Simulation summary

## monoclinic hafnium oxide in P2_1/c, no. 14, substitutional Sn impurity at the Hf site neighboring a substitutional Ti impurity at the Hf site, charge -1, spin 1/2, about C1 symmetry, nucleus: O with 1 Hf at 2.01 Å, 1 Ti at 2.04 Å and 1 Sn at 2.08 Å, 2.04 Å from the atom with the most spin
r2SCAN on HSE06 geometries results
remark: in a test radical the isotropic part was over 25% off the all-electron value
Fermi contact hyperfine coupling a_iso of ¹⁷O: 2.94 MHz
anisotropic ¹⁷O hyperfine coupling constant b (A∥ = a + 2b): -1.49 MHz

## α-alumina in R-3c, no. 167, substitutional C impurity at the Al site neighboring a substitutional Mg impurity at the Al site, charge +2, spin 1, about C1 symmetry, nucleus: O with 3 Al at 1.86 to 2.06 Å, 2.75 Å from the atom with the most spin
PBEsol on HSE06 geometries results
Fermi contact hyperfine coupling a_iso of ¹⁷O: -12.1 MHz
anisotropic ¹⁷O hyperfine coupling constant b (A∥ = a + 2b): -42.9 MHz
quadrupolar coupling constant χ of oxygen-17: -7.87 MHz
Voronoi atomic spin population ρ: 0.559 electrons

## monoclinic zirconia in P2_1/c, no. 14, substitutional Ni impurity at the Zr site, charge +2, spin 1, about C1 symmetry, nucleus: O with 1 Ni at 1.92 Å and 2 Zr at 2.38 to 2.55 Å, with the most spin
DD-PBE0 on HSE06 geometries results
remark: a lower, rearranged state exists
Fermi contact hyperfine coupling a_iso of ¹⁷O: -29.0 MHz
anisotropic ¹⁷O hyperfine coupling constant b (A∥ = a + 2b): -63.4 MHz
quadrupolar coupling constant χ of oxygen-17: -12.5 MHz
Voronoi atomic spin population ρ: 0.946 electrons